Compound  Space group  System  Functional  Remark  Result
beta-molybdenum diboride  -  Pb(Mo) center, on 1 of 8 sublattice sites  DFT-PBEsol  -  average DOS within approximately ±0.4 eV of the Fermi level 0.291 states/eV per atom
monoclinic PbCdOCl2  P2_1/c  -  DFT-r2SCAN  -  ΔEf -1.4 eV/atom
orthorhombic GaAlBAs3  Imm2  -  DFT-PBEsol  -  minimum optical phonon frequency ω_min at the Γ point (imaginary modes negative) 74.52 1/cm
Ta2WSnS8  P1  P substituting for S (site 4 of 8), 1 in 16  r2SCAN+rVV10  doubtful: it includes the strain energy of another functional's geometry  energy of substitution 1.2 eV
rhombohedral Cd2Zn3S3Se2(11-20)  R3m  6.0 Å thick film  DFT-HSE06  -  mean distance to the closest neighbouring atom 2.382 Å; film thickness t from the outermost nuclear positions 4.726 Å; minimum nearest-neighbour distance 2.267 Å
tetragonal Ag3GeS4  I-42m  v(Ge) (q = 0) center, 32-atom supercell  DFT-r2SCAN  -  average DOS within approximately ±0.4 eV of the Fermi level 0.623 states/eV per atom
cubic Cs2KNiF6(110)  Fm-3m  12.5 Å thick film  WC  doubtful  work function Φ 5.0 eV
trigonal Ca2MgO3  P-3m1  As(O) center (next to 3 Ca and 3 Mg), on 1 of 12 sublattice sites  r2SCAN+rVV10  -  energy of substitution 8.3 eV
tetragonal ScNi2Cu4(101)  I4/mmm  3.7 Å thick film  DFT (LDA)  -  work function Φ 5.0 eV
monoclinic Bi2Si2O7(110)  C2/m  16.7 Å thick film  SG4  -  IP 6.1 eV
rhombohedral TeSe2  R-3m  two-dimensional (2D) nanosheet, 3L  r2SCAN+D3(BJ)  -  IP 5.6 eV
trigonal UBi2O6  P-3m1  -  DFT-PBEsol  -  V/N 14 Å^3/atom
tetragonal TiAgAl2(100)  I-4m2  7.8 Å thick film  DFT-r2SCAN  -  surface energy γ 1.7 J/m2
hexagonal CaCu2Si  P6_3/mmc  Ag(Cu) center, on 1 of 16 sublattice sites  r2SCAN+D3(BJ)  -  energy of substitution 0.5 eV
tetragonal TaMo(110)  I4/mmm  8.0 Å thick film  DFT-r2SCAN  -  work function Φ 4.0 eV
SrO3  Aea2  (010) surface, 12.9 Å film  EV93  -  electron affinity χ 1.5 eV
monoclinic CsBeCl3(110)  C2/m  14.0 Å thick film  PET-OMat-S (machine-learned potential)  -  surface energy γ 0.1 J/m2
TaMn3  P3m1  neutral Ta vacancy (next to 12 Mn and 4 Ta), 36-atom cell  SOGGA  not the ground state; doubtful: the cells may be in different spin or electronic states, so their differences needn't come from the stated change  average DOS within approximately ±0.4 eV of the Fermi level 1.391 states/eV per atom; electron spin polarization in an energy window around EF 1.84 %; cell spin magnetic moment 14.86 Bohr magnetons
trigonal Rb2KTa2NbO9  P3m1  -  DFT-r2SCAN  -  ΔEf -2.8 eV/atom
monoclinic CaY3Zr2N6(100)  C2/m  14.2 Å thick film  HSE12s  doubtful: it includes the strain energy of another functional's geometry  surface energy γ 1.3 J/m2
orthorhombic CdP2 (cadmium diphosphide)  Pna2_1  Ni(P) center (site 2 of 2), on 1 of 16 sublattice sites  SevenNet-0 (machine-learned potential)  -  energy of substitution 1.0 eV
trigonal Pd2Ge  P31m  Pt(Ge) center (site 2 of 2), on 1 of 9 sublattice sites  MACE-MPA-0 (machine-learned potential)  -  energy of substitution 1.7 eV
monoclinic BaSrHfSe4  Pm  -  MACE-MPA-0+D3(BJ) (machine-learned potential)  -  V/N 31 Å^3/atom
tetragonal Mg4Pt5Al  P4/mmm  In(Al) center, on 1 of 4 sublattice sites  DFT-r2SCAN  -  average DOS within approximately ±0.4 eV of the Fermi level 0.233 states/eV per atom